Simulation summary

formula, symmetry, method, bulk modulus [GPa], experiment
Nb3Cu2Al, P4/mmm, PBEsol, 172, -
CoFe8, No. 139, PET-OMat-S (machine-learned potential), 54, -
TiMo2Al9, No. 69, HSE06, 140, -
Ti3ZnC2, P63/mmc, PET-MAD-S 1.6 (machine-learned potential), 147, -
Ni4InGe3, No. 229, PET-OMat-S (machine-learned potential), 123, -
Rb2KTlI4, No. 10, PBEsol, 13, -
Ti4Ta4Se3S, No. 107, rVV10, 68, -
zirconium carbosulfide (Zr2CS), No. 160, PBEsol, 180, Zr2CS (MAX 211): bulk modulus = 186 GPa (anvil cell compression)
Ag2Al2TeSe3, No. 5, PBEsol, 58, -
CdNbIr2, No. 123, PBEsol, 202, -
MgRh5, No. 189, HSE06, 220, -
CsTlCuAgBr3Cl, No. 1, PBEsol, 9, -
KNa2As, No. 59, PET-OMat-S (machine-learned potential), 15, -
MgY2GeO6, No. 148, SevenNet-l3i5 (machine-learned potential), 124, -
LiAgSc2S4, No. 82, PBEsol, 48, -
Sc2AsS, No. 166, PBEsol, 99, -